Calculated properties

| formula | symmetry | case | method | calculated band gap [eV] |
|---|---|---|---|---|
| Ti2HfS6 | #162 | -1% biaxial strain in the (0001) plane | B1WC | 0.99 |
| ZnMg3RbPAs2 | #25 | - | optB88-vdW | 1.03 |